DFT results

A vacancy–carbon defect pair (Va_O–C_Al) in sapphire (Al2O3) (charge 0, spin 1/2, about C1 symmetry, nucleus: Al with 6 O at 1.82 to 2.01 Å, 2.9 Å from the atom with the most spin) was studied in PBEsol on HSE06 geometries (remark: this charge is never the stable one; the isotropic part lacks core polarization), where its isotropic ²⁷Al HFCC equals 17.8 MHz and its b(²⁷Al) = (A_∥ − A_iso)/2 equals 1.76 MHz.
Carbon at an interstitial site (C_i) in wurtzite AlN (charge 0, spin 1, about Cs symmetry, nucleus: Al with 4 N at 1.87 to 1.90 Å, 4.59 Å from the atom with the most spin, mean of 2 alike) was studied in DD-PBE0 on HSE06 geometries (remark: the ground state is unsure; the isotropic part lacks core polarization), where its isotropic ²⁷Al HFCC equals 5.40 MHz and its b(²⁷Al) = (A_∥ − A_iso)/2 equals 0.45 MHz.